Simulation summary

1. B in place of one Ti atom 4.2 Å below the Si-terminated C49-TiSi2(021) surface, axes a < c < b, B relaxes off the site: rev-vdW-DF2 (remark: the real surface would probably be partly covered by its own adatoms; metastable, as a structure with a displaced host atom lies lower) h_B above the clean-surface top atomic plane -2.88 angstrom, shift of B from its lattice site 1.47 angstrom, shortest B–Si distance 1.96 angstrom, shortest B–Ti distance 2.24 angstrom, q<sub>Bader</sub>(B) -1.62 e, maximum host-atom displacement 0.18 angstrom
2. transition state for diffusion of B into the Si-terminated tetragonal MoSi2(112) surface, B coverage 1.2 atoms/nm², between the most stable surface site and the most stable subsurface site up to 2.15 Å deep: rev-vdW-DF2 h_B above the clean-surface top atomic plane -0.13 angstrom, shortest B–Si distance 2.01 angstrom, shortest B–Mo distance 2.20 angstrom, q<sub>Bader</sub>(B) -1.34 e
3. B in place of one N atom 2.4 Å below the N-terminated ε-TaN(10-11) surface: rev-vdW-DF2 h_B above the clean-surface top atomic plane -2.27 angstrom, shift of B from its lattice site 0.12 angstrom, shortest B–Ta distance 2.06 angstrom, q<sub>Bader</sub>(B) -1.22 e, maximum host-atom displacement 0.12 angstrom
4. single B-for-Co substitution 0.7 Å under the terminating Si plane of CoSi<sub>2</sub>(111): rev-vdW-DF2 h_B above the clean-surface top atomic plane -0.67 angstrom, shift of B from its lattice site 0.02 angstrom, shortest B–Si distance 2.27 angstrom, q<sub>Bader</sub>(B) -1.21 e, maximum host-atom displacement 0.06 angstrom
5. substitutional B at the Si site 3.3 Å below the Ni/Si-terminated NiSi(010) surface, indices refer to a cell with b < a < c: rev-vdW-DF2 h_B above the clean-surface top atomic plane -3.37 angstrom, shift of B from its lattice site 0.13 angstrom, shortest B–Ni distance 2.08 angstrom, q<sub>Bader</sub>(B) -0.10 e, maximum host-atom displacement 0.37 angstrom
6. single boron atom substituted into the titanium lattice 4.5 Å beneath the (0001) face: rev-vdW-DF2 (remark: magnetic, but relaxed without spin) h_B above the clean-surface top atomic plane -4.57 angstrom, shift of B from its lattice site 0.05 angstrom, shortest B–Ti distance 2.63 angstrom, q<sub>Bader</sub>(B) -1.60 e, maximum host-atom displacement 0.38 angstrom
7. single B-for-Ni substitution 0.7 Å under the terminating Si plane of NiSi<sub>2</sub>(111): rev-vdW-DF2 h_B above the clean-surface top atomic plane -0.94 angstrom, shift of B from its lattice site 0.22 angstrom, shortest B–Si distance 2.11 angstrom, q<sub>Bader</sub>(B) -1.14 e, maximum host-atom displacement 0.08 angstrom
8. B in place of one Ru atom 1.3 Å below the Al-terminated RuAl(100) surface, B relaxes off the site: rev-vdW-DF2 h_B above the clean-surface top atomic plane -2.00 angstrom, shift of B from its lattice site 0.87 angstrom, shortest B–Al distance 2.14 angstrom, shortest B–Ru distance 2.16 angstrom, q<sub>Bader</sub>(B) -0.95 e, maximum host-atom displacement 0.29 angstrom
9. substitutional B at the Ni site 4.2 Å below the Al/Ni-terminated NiAl(110) surface: rev-vdW-DF2 h_B above the clean-surface top atomic plane -4.16 angstrom, shift of B from its lattice site 0.01 angstrom, shortest B–Al distance 2.42 angstrom, shortest B–Ni distance 2.87 angstrom, q<sub>Bader</sub>(B) -1.78 e, maximum host-atom displacement 0.07 angstrom
10. B in place of one Al atom 1.1 Å below the Al-terminated Al3Ti(110) surface, B relaxes off the site: rev-vdW-DF2 h_B above the clean-surface top atomic plane -1.49 angstrom, shift of B from its lattice site 0.89 angstrom, shortest B–Al distance 2.30 angstrom, shortest B–Ti distance 2.49 angstrom, q<sub>Bader</sub>(B) -2.21 e, maximum host-atom displacement 0.17 angstrom
11. substitutional B at the Si site 5.0 Å below the Si/Ti-terminated TiSi(210) surface, axes b < c < a: rev-vdW-DF2 h_B above the clean-surface top atomic plane -4.97 angstrom, shift of B from its lattice site 0.12 angstrom, shortest B–Si distance 2.18 angstrom, shortest B–Ti distance 2.48 angstrom, q<sub>Bader</sub>(B) -1.43 e, maximum host-atom displacement 0.17 angstrom
12. subsurface interstitial B under the Al/Sc-terminated Al3Sc(111) surface, 1.1 B atoms/nm², most stable site 2.15 to 4.3 Å deep: rev-vdW-DF2 (remark: a host atom moved far off its site) h_B above the clean-surface top atomic plane -3.01 angstrom, shortest B–Al distance 2.14 angstrom, q<sub>Bader</sub>(B) -2.56 e
13. interstitial B in the subsurface of Si-terminated TaSi<sub>2</sub>(10-12), areal boron concentration 1.0 nm⁻², lowest-energy configuration with the atom in the first 2.15 Å below the surface: rev-vdW-DF2 h_B above the clean-surface top atomic plane -1.02 angstrom, shortest B–Si distance 2.00 angstrom, q<sub>Bader</sub>(B) -1.55 e
14. interstitial boron impurity just beneath the (111) face of copper, B areal density 2.0 nm⁻², energetically preferred site between 2.15 and 4.3 Å deep: rev-vdW-DF2 h_B above the clean-surface top atomic plane -3.04 angstrom, shortest B–Cu distance 1.96 angstrom, q<sub>Bader</sub>(B) -0.14 e
15. transition-state structure for B diffusing into the Rh(111) slab, B coverage 1.8 atoms/nm², between the most stable surface site and the most stable subsurface site up to 2.15 Å deep: rev-vdW-DF2 h_B above the clean-surface top atomic plane 0.77 angstrom, shortest B–Rh distance 1.88 angstrom, q<sub>Bader</sub>(B) 0.61 e
16. B substituting for one Si atom at a depth of 1.4 Å in Si-terminated RhSi(011) (MnP structure), indices refer to a cell with b < a < c: rev-vdW-DF2 h_B above the clean-surface top atomic plane -0.87 angstrom, shift of B from its lattice site 0.51 angstrom, shortest B–Rh distance 2.18 angstrom, shortest B–Si distance 2.21 angstrom, q<sub>Bader</sub>(B) -0.07 e, maximum host-atom displacement 0.17 angstrom